Computed values

Formula	Space group	System	Functional	Remark	Result
hexagonal Zr3IrCoNiAl3	P-6, hexagonal	biaxially strained by +3.6% in the (0001) plane	r2SCAN	-	density of states N(E) averaged over approximately EF ± 0.2 eV 0.471 states/eV per atom; avg. in-plane stress (+ = tension) 3.825 GPa
orthorhombic Ru2Co3PtAl2	Pmmm, orthorhombic	-	HISS	-	density of states N(E) averaged over approximately EF ± 0.2 eV 0.542 states/eV per atom
rhombohedral MnCr2GeSe6	R3, rhombohedral	-	HSE06	-	density of states N(E) averaged over approximately EF ± 0.2 eV 0.192 states/eV per atom; degree of spin polarisation around EF 18.99 %; maximum spin magnetic moment on a single atom 4.395 Bohr magnetons
cubic Ag	Pm-3n, cubic	-	SCAN	-	density of states N(E) averaged over approximately EF ± 0.2 eV 0.268 states/eV per atom
orthorhombic Pt5ZnAl2	Cmmm, orthorhombic	-	r2SCAN	-	density of states N(E) averaged over approximately EF ± 0.2 eV 0.157 states/eV per atom
monoclinic Sc5Ga4	C2/m, monoclinic	-	HSE06	-	density of states N(E) averaged over approximately EF ± 0.2 eV 0.474 states/eV per atom
tetragonal Mg5Zr4	I4/mmm, tetragonal	+2% biaxial strain parallel to (110), zero out-of-plane strain	r2SCAN	-	density of states N(E) averaged over approximately EF ± 0.2 eV 0.618 states/eV per atom; total energy per atom referenced to zero strain 7.429 meV per atom; avg. in-plane stress (+ = tension) 2.529 GPa
hexagonal In4SnC2Te	P-6m2, hexagonal	-	TPSS	-	density of states N(E) averaged over approximately EF ± 0.2 eV 0.335 states/eV per atom
tetragonal SnCdTeSe	P4/mmm, tetragonal	pressure: 3 GPa	OFR2	-	density of states N(E) averaged over approximately EF ± 0.2 eV 0.166 states/eV per atom; Fermi velocity averaged over the Fermi surface 7.941 10⁵ m/s
tetragonal Sr2TaO4	I4/mmm, tetragonal	uniaxially strained by +1.5% along [100]	r2SCAN	-	density of states N(E) averaged over approximately EF ± 0.2 eV 0.349 states/eV per atom; total energy per atom referenced to zero strain 2.543 meV per atom; uniaxial stress (tension positive) 3.829 GPa
trigonal In3AlNSb3	P3m1, trigonal	at the lattice parameters of In3AlNAs3	WC	-	density of states N(E) averaged over approximately EF ± 0.2 eV 0.172 states/eV per atom
Y4AuZn	P4/mmm	-	SCAN+rVV10	-	density of states N(E) averaged over approximately EF ± 0.2 eV 1.301 states/eV per atom
TiCr2	Fd-3m	at 8 GPa	WC	-	density of states N(E) averaged over approximately EF ± 0.2 eV 0.532 states/eV per atom
orthorhombic Ti2Ta3Nb3	Immm, orthorhombic	-	r2SCAN	-	density of states N(E) averaged over approximately EF ± 0.2 eV 1.383 states/eV per atom
hexagonal Ni7Ge	P-6m2, hexagonal	+3.6% biaxial strain parallel to (0001), zero out-of-plane strain	PBEsol	-	density of states N(E) averaged over approximately EF ± 0.2 eV 1.638 states/eV per atom; degree of spin polarisation around EF -65.78 %; maximum spin magnetic moment on a single atom 0.636 Bohr magnetons; total energy per atom referenced to zero strain 39.19 meV per atom; avg. in-plane stress (+ = tension) 14.69 GPa
trigonal Fe2Pt	P-3m1, trigonal	pressure: 5 GPa	PBEsol+SOC	-	density of states N(E) averaged over approximately EF ± 0.2 eV 1.205 states/eV per atom; maximum spin magnetic moment on a single atom 2.767 Bohr magnetons; max. abs. orbital moment on a single atom 0.099 Bohr magnetons
NaAuTe2	C2/m	+2% biaxial strain in the (001) plane	HSE06	-	density of states N(E) averaged over approximately EF ± 0.2 eV 0.144 states/eV per atom
tetragonal TaMoCo5Ru	P4/mmm, tetragonal	-	r2SCAN	doubtful: a missing or small moment may come from starting with too little spin, or none	density of states N(E) averaged over approximately EF ± 0.2 eV 0.708 states/eV per atom
monoclinic La3Cd2Sn4	C2/m, monoclinic	-	HSE06	-	density of states N(E) averaged over approximately EF ± 0.2 eV 0.364 states/eV per atom
cubic UNi4Al	F-43m, cubic	+3% biaxial strain parallel to (001), zero out-of-plane strain	BEEF-vdW	-	density of states N(E) averaged over approximately EF ± 0.2 eV 1.882 states/eV per atom; total energy per atom referenced to zero strain 24.25 meV per atom; avg. in-plane stress (+ = tension) 8.803 GPa
BiVCl6	R-3	-1% uniaxial strain along [0001]	LDA	-	density of states N(E) averaged over approximately EF ± 0.2 eV 0.729 states/eV per atom; degree of spin polarisation around EF 100 %; maximum spin magnetic moment on a single atom 1.745 Bohr magnetons; total energy per atom referenced to zero strain 0.298 meV per atom; uniaxial stress (tension positive) -0.458 GPa
tetragonal Co3AgRu3	I4mm, tetragonal	-	r2SCAN	-	density of states N(E) averaged over approximately EF ± 0.2 eV 1.076 states/eV per atom; degree of spin polarisation around EF -23.08 %; maximum spin magnetic moment on a single atom 1.937 Bohr magnetons
cubic Pd3Al	Pm-3m, cubic	-	PBEsol	-	density of states N(E) averaged over approximately EF ± 0.2 eV 0.804 states/eV per atom; Fermi velocity averaged over the Fermi surface 3.524 10⁵ m/s; polycrystalline shear modulus in the Voigt-Reuss-Hill approximation 63.63 GPa; Hill-averaged Young's modulus 171.9 GPa; stiffness matrix element C11 237.1 GPa; stiffness matrix element C12 168.8 GPa
monoclinic Tl2RhCl2Br4	C2/m, monoclinic	-	r2SCAN	-	density of states N(E) averaged over approximately EF ± 0.2 eV 0.798 states/eV per atom